According to HSE06 ΔSCF on r²SCAN+rVV10 geometries, a C atom (bonded to 3 H and Ga, and to Hf of the surface) of intact adsorbed GaMe3 on bare monoclinic HfO2(001) (coverage 0.95 per nm²) (remark: not checked against measurements; the surface is metastable, as it has a lower form) has a core-level C 1s binding-energy shift (relative to C bonded to 3 H and Ga in gaseous GaMe3) of -0.57 eV.